DFT results

1. cubic lead fluoride (space group Fm-3m, No. 225): r²SCAN formation enthalpy -2.59 eV per atom [measured: formation enthalpy = -675.99 kJ/mol (beta, 298.15 K)]